Simulation summary

Compound, Space group, System, Functional, Average nearest-neighbor distance [Å], Mean Pb-site bond distance (CN = 4) [Å]
ordered Sn1.5Si1.5Pb, P3m1, at the lattice parameters of Sn3Ge2Si3, r²SCAN, 2.504, 2.578